First-principles data

When the reaction Hf* + 4 F* + 2 H(Me2amd)(g) → Hf vacancy + HfF2(Me2amd)2(g) + 2 HF(g) (Me2amd = N,N'-dimethylacetamidinate) at a top Hf atom (originally bonded to 5 F and 1 O) on amorphous HfO2 with 6.7 F per nm² (1.19 nm² cell) is calculated with HSE06-D3(BJ)//r2SCAN+rVV10 (remark: r2SCAN+rVV10 missed its lab check on which materials etch; one patch of a glass that a learned potential made; the surface is metastable, as it has a lower form), the energy of the overall reaction per atom removed is 4.51 eV.
When the reaction Hf* + 4 F* + 2 Hhfac(g) → HfF2(hfac)2(g) + 2 HF(g) at the added Hf atom (originally bonded to 6 F) on HfF4(100) with one added HfF4 unit (in-plane supercell area: 1.52 nm2) is calculated with HSE06-D3(BJ)//r2SCAN+rVV10 (remark: r2SCAN+rVV10 missed its lab check on which materials etch), the energy of the overall reaction per atom removed is 1.25 eV.
When the reaction Al* + 3 F* + 2 HBr(g) → Al vacancy + AlFBr2(g) + 2 HF(g) at a top Al atom (originally bonded to 2 O and 2 F) on am-Al2O3 with 7.2 F per nm² of surface (in-plane supercell area: 1.11 nm2) is calculated with rev-vdW-DF2//r2SCAN+rVV10 (remark: r2SCAN+rVV10 missed its lab check on which materials etch; one patch of a glass that a learned potential made; the surface is metastable, as it has a lower form), the energy of the overall reaction per atom removed is 3.25 eV.
When the reaction Al* + 3 F* + H2(g) → AlHF2(g) + HF(g) at the added Al atom (originally bonded to 5 F) on defective α-AlF3(01-12) surface with one AlF3 added as an ad-unit (in-plane supercell area: 1.92 nm2) is calculated with HSE06-D3(BJ)//r2SCAN+rVV10 (remark: r2SCAN+rVV10 missed its lab check on which materials etch), the energy of the overall reaction per atom removed is 4.63 eV.